{"compound": "diamond cubic Si", "system": "substitutional magnesium (Mg_Si), charge +1, spin 3/2, about Td symmetry, nucleus: Mg with 4 Si at 2.59 to 2.62 Å, part of the defect and with the most spin", "method": "hybrid DFT (HSE06)", "remark": "the isotropic part lacks core polarization", "smallest-magnitude principal value of the ²⁵Mg hyperfine tensor [MHz]": 5.49, "²⁵Mg principal hyperfine coupling constant of intermediate magnitude [MHz]": 5.49, "magnesium-25 hyperfine interaction along the principal axis of strongest coupling [MHz]": 5.49}